Task: estimate the ωB97M-V/SMD//B3LYP-D4 result for the Si–Si bond-breaking reaction of NH4⁺/F⁻ with SiH2F-SiH3, a cluster model for silicon, in water (3 additional explicit water molecules, 1 M preassociated etchant, alternative associative pathway, not the lowest path found) (remark: this method missed its lab check; rough, as a constrained structure stands in for a saddle).
Answer: ΔG‡ at 25 °C (maximum rise in G from the reactants or any prior minimum) 65.1 kJ/mol

Q: What does PBEsol on rescaled r²SCAN geometries give for a freestanding 0.72-nm-thick (0001)-oriented thin film of NTa [P-6m2] (5 atomic planes, Ta termination on each side, ordered H adsorption on the top surface at 6.7 atoms nm⁻², [1-100] transport at 300 K) (remark: not checked against measurements; functionals differ widely on its moments)?
A: The ballistic-limit G/W (chemical potential shift Δμ = -0.2 eV) is 6.24 G₀/nm, the ballistic-limit G/W (chemical potential shift Δμ = -0.1 eV) is 5.53 G₀/nm, the ballistic-limit G/W (chemical potential shift Δμ = +0.1 eV) is 4.28 G₀/nm and the ballistic-limit G/W (chemical potential shift Δμ = +0.2 eV) is 3.83 G₀/nm.

Task: estimate the LAK on r²SCAN geometries result for a Ga atom (bonded to 4 O; 3.05 Å from the defect) at an O vacancy with one H 3.6 Å away (charge -1; as H on metal; the missing O was bonded to 1 Ga and 3 Zn; the metals nearest to the vacant site are Zn at 1.2 Å, Ga at 1.6 Å, Zn at 2.4 Å, Ga at 3.0 Å and Ga at 3.5 Å) in amorphous mixed oxide of indium, gallium and zinc in the atomic proportions 1:3:2 (remark: such values missed their lab check; a learned potential made the glass; metals trap two of the electrons, and in HSE06 such forms are almost never as stable as charge +1).
Answer: ⁷¹Ga NMR quadrupolar coupling parameter C_Q -18.3 MHz

Q: What does RPBE ΔSCF on r²SCAN+rVV10 geometries give for a Si atom (bonded to N and 3 C) of intact adsorbed SiMe3(NMe2) on uncovered (100) face of copper (adsorbed at a surface density of 0.99 × 10¹⁴ per cm²) (remark: its lab check passed, but had no case like this; the hole is probably overscreened in this small cell)?
A: The Si 2p3/2 binding energy (referenced to the Fermi level, calibrated to one measured line) is 101.22 eV.

Q: What does HSE06 on r²SCAN+rVV10 geometries give for Zn/Zr co-substituted wurtzite GaN with cation-site fractions of 8.33% Zn and 8.33% Zr ((0001) layer, -2% biaxial strain, one quasi-random Ga40Zn4Zr4N48 structure, lowest polarization-inversion path found with no constraint on the path, 48 formula units) (remark: not checked against measurements)?
A: The energy barrier to polarisation reversal, ΔEb is 103.8 meV per formula unit.

Task: estimate the GGA-PBEsol result for the band of the Co-C stretch of C bonded to Co, O and three Ru (one mode per cell) at the reacting site after the step CoCp(CO)2 → Co(C5H5)(CO)* + CO* on uncovered (0001) face of ruthenium (1.0 nm² per periodic cell) (remark: the product may have lower forms).
Answer: average bond length for the stretching mode 1.798 Å

Task: estimate the HSE06 (relaxed in HSE06) result for interstitial H in amorphous In-Mg-O with an In/Mg atomic ratio of 5/1 (model 3 (145 atoms/cell), Fermi level at EC, reservoir ½H2) (remark: a learned potential made the glass; not checked against measurements; includes a lasting rearrangement of the glass).
Answer: formation energy of a hydroxyl with two nearby trapped electrons at the most stable site in charge state -1 0.63 eV

Task: estimate the HSE result for the Al_Si–Al_Si complex in sinoite (N2OSi2) (charge 0, spin 1, about C1 symmetry, nucleus: Si with 1 O at 1.61 Å and 3 N at 1.67 to 1.77 Å, 3.38 Å from the atom with the most spin) (remark: the isotropic part lacks core polarization).
Answer: ²⁹Si HFC Axx (principal value of smallest magnitude) 13.1 MHz, ²⁹Si A-tensor principal component of second-largest magnitude 13.8 MHz and largest-magnitude principal component of A(²⁹Si) 14.4 MHz